Simulation summary

We ran r2SCAN ΔSCF on r2SCAN+rVV10 geometries on a surface Ge atom (bonded to 3 Ge, and to Si of the adsorbate; 0.5 Å below the adsorbate-free surface's top heavy atom) beside the adsorbed product of the step SiH(NMe2)3 → SiH(NMe2)2* + NMe2* on bare Ge(100), with buckled dimers (p(2×2)) (coverage 0.78 per nm²) (remark: its lab check passed, but had no case like this; a 3p hole stands in for the 3d one; the product may have lower forms) and found that its core-level Ge 3d5/2 binding energy (from the vacuum level of the adsorbate-free surface, calibrated to one measured line) is 33.89 eV, its core-level Ge 3d5/2 binding-energy shift (relative to the substrate's own line) is 0.10 eV, its initial-state part of the Ge 3d5/2 shift (relative to the substrate's own line) is 0.02 eV and its final-state (screening) part of the Ge 3d5/2 shift (relative to the substrate's own line) is 0.08 eV. We ran HSE06 ΔSCF on r2SCAN+rVV10 geometries on a surface Ge atom (bonded to 3 Si, and to Ga of the adsorbate; 0.3 Å below the adsorbate-free surface's top heavy atom) beside reacted GaMe3 (split into C2H6Ga (on Ge) and CH3 (on Si)) on bare Si0.5Ge0.5(100) slab with surface dimers buckled in a p(2 × 2) pattern (θ = 0.82 nm⁻²) (remark: its lab check passed, but had no case like this; one random arrangement of the alloy; a 3p hole stands in for the 3d one; other products may be lower) and found that its core-level Ge 3d5/2 binding energy (from the vacuum level of the adsorbate-free surface, calibrated to one measured line) is 33.87 eV and its core-level Ge 3d5/2 binding-energy shift (relative to the substrate's own line) is -0.07 eV.